Calculated properties

compound & case & functional & remark & result \\
\hline
oxygen vacancy (V_O) close to the interface between amorphous HfO$_{2}$ and amorphous SiO$_{2}$ & 0.6 Å into the amorphous HfO2 from interface 2, total charge +1, reaction: H in the O vacancy → the vacancy + H on a nearby anion & r²SCAN & one path at one site in one model; an end point may not be fully relaxed; more than one step, with one saddle converged; the path dips below its start; not checked against measurements & activation energy of the forward reaction 1.97 eV \\
N-vacancy defect near the interface between Al$_{2}$SiO$_{5}$ and GaN(0001) & 1.5 Å into the GaN from interface 1, the Ga face, (0001), of GaN against Al2SiO5, total charge +2, reaction: H in the N vacancy → the vacancy + H on a nearby anion & r²SCAN & one path at one site in one model; not checked against measurements & activation energy of the forward reaction 2.09 eV; reverse reaction barrier 1.28 eV; total-energy change from initial to final state 0.81 eV \\
N vacancy close to the Si$_{3}$N$_{4}$/GaN interface for the two polar orientations of GaN & 0.8 Å into the GaN from interface 2, the N face, (000-1), of GaN against Si3N4, total charge +2, reaction: H in the N vacancy → the vacancy + H on a nearby anion & HISS & one path at one site in one model; not checked against measurements & activation energy of the forward reaction 2.13 eV; reverse reaction barrier 3.76 eV; total-energy change from initial to final state -1.63 eV \\
a Si dangling bond (backed by two Si and one O) near the interface of HfO2/SiO2 on Si(001) & 0.5 Å into the Si from interface 4, the lower (001) face of Si against SiO2, total charge 0, reaction: Si-H + H2O → Si-OH + H2 & HISS & one path at one site in one model; the molecule starts bonded to another atom; not checked against measurements & activation energy of the forward reaction 2.60 eV \\
near-interface regular oxygen atom, a-HfO$_{2}$ on a-InGaZnO$_{4}$ & 6.4 Å into the amorphous InGaZnO4 from interface 1, total charge +1, reaction: O-H → H on another O, sought towards the channel's middle & HISS & one path at one site in one model; not checked against measurements & activation energy of the forward reaction 0.05 eV; reverse reaction barrier 0.42 eV; total-energy change from initial to final state -0.36 eV \\
oxygen vacancy (V_O) close to the interface between amorphous HfO$_{2}$ and amorphous InGa$_{3}$Zn$_{2}$O$_{8}$ & 6.3 Å into the amorphous InGa3Zn2O8 from interface 1, total charge 0, reaction: the O vacancy + H2 → 2 H on its cations & HSE06 & one path at one site in one model; an end point may not be fully relaxed; the path dips below its start; not checked against measurements & activation energy of the forward reaction 0.71 eV; total-energy change from initial to final state -0.57 eV \\
regular Si-N bond near the interface of Si2N2O on Si(001) & 2.2 Å into the amorphous Si2N2O from interface 1, total charge 0, reaction: Si-N + HF → Si-F + H-N & r2SCAN+rVV10 & one path at one site in one model; the bonds that change differ from those named; may include a change elsewhere in the stack; more than one step, with one saddle converged; not checked against measurements & activation energy of the forward reaction 0.51 eV; reverse reaction barrier 2.33 eV \\
O vacancy near the interface of SiO$_{2}$ on Si$_{0.75}$Ge$_{0.25}$(001) strained to Si & 0.9 Å into the Si0.75Ge0.25 from interface 1, total charge +1, reaction: Si-H-Si → Si-Si + H on a nearby anion & r²SCAN & one path at one site in one model; not checked against measurements & activation energy of the forward reaction 1.80 eV; reverse reaction barrier 0.93 eV; total-energy change from initial to final state 0.86 eV \\
O vacancy close to the Ge(001)/GeO$_{2}$ interface & 1.9 Å into the amorphous GeO2 from interface 1, total charge 0, reaction: Ge-Ge + H2 → Ge-H + H-Ge & HSE06 & one path at one site in one model; may include a change elsewhere in the stack; not checked against measurements & activation energy of the forward reaction 2.29 eV; reverse reaction barrier 1.86 eV; total-energy change from initial to final state 0.43 eV \\
normal Zr-O bond near the interface of a-ZrO$_{2}$ on a-SiO$_{2}$ & 2.1 Å into the amorphous ZrO2 from interface 1, total charge 0, reaction: Zr-O + H2 → Zr-H + H-O & HSE06 & one path at one site in one model; not checked against measurements & activation energy of the forward reaction 2.16 eV; reverse reaction barrier 0.34 eV; total-energy change from initial to final state 1.83 eV \\
a Si dangling bond (backed by three C) near the interface of SiO2 on the polar faces of 4H-SiC & 0.8 Å into the 4H-SiC from interface 1, the Si face, (0001), of 4H-SiC against SiO2, total charge 0, reaction: Si-Cl + H2O → Si-OH + HCl & HISS & one path at one site in one model; an end point may not be fully relaxed; not checked against measurements & activation energy of the forward reaction 1.74 eV; reverse reaction barrier 2.05 eV; total-energy change from initial to final state -0.30 eV \\
normal In-O bond near the amorphous SiO$_{2}$/amorphous InGaZnO$_{4}$ interface (model 2) & 0.4 Å into the amorphous SiO2 from interface 1, total charge 0, reaction: among the atoms of In-O + HCl, a step that breaks In-O, In-O and In-O and forms In-O, In-O, In-Cl and Zn-O & RPBE & one path at one site in one model; a more direct path may be much lower; an end point may not be fully relaxed; may include a change elsewhere in the stack; not checked against measurements & activation energy of the forward reaction 0.50 eV; reverse reaction barrier 0.64 eV \\
regular Hf-O bond near the interface of amorphous HfO2 on monolayer WS2 & 2.2 Å into the amorphous HfO2 from interface 1, total charge 0, reaction: Hf-O + H2 → Hf-H + H-O & HISS & one path at one site in one model; not checked against measurements & activation energy of the forward reaction 0.73 eV; reverse reaction barrier 0.32 eV; total-energy change from initial to final state 0.41 eV \\
an O vacancy near the interface of Si4O5N2 on Si(001) & 4.7 Å into the amorphous Si4O5N2 from interface 1, total charge 0, reaction: among the atoms of Si-Si + H2O, a step that breaks O-H and forms Si-H & HISS & one path at one site in one model; a more direct path may be much lower; may include a change elsewhere in the stack; not checked against measurements & activation energy of the forward reaction 0.10 eV; reverse reaction barrier 3.81 eV \\
oxygen vacancy (V_O) close to the interface between amorphous Al$_{2}$O$_{3}$ and amorphous InGa$_{3}$Zn$_{2}$O$_{8}$ & 0.7 Å into the amorphous Al2O3 from interface 1, total charge 0, reaction: the O vacancy + H2 → 2 H on its cations & r²SCAN & one path at one site in one model; the reactants have a lower arrangement; not checked against measurements & activation energy of the forward reaction 0.28 eV; total-energy change from initial to final state -1.85 eV \\
oxygen vacancy (V_O) close to the interface between amorphous HfO$_{2}$ and amorphous In$_{3}$GaZn$_{2}$O$_{8}$ & 2.9 Å into the amorphous In3GaZn2O8 from interface 1, total charge 0, reaction: the O vacancy + H2 → 2 H on its cations & HISS & one path at one site in one model; the reactants have a lower arrangement; not checked against measurements & activation energy of the forward reaction 1.17 eV; total-energy change from initial to final state -0.26 eV \\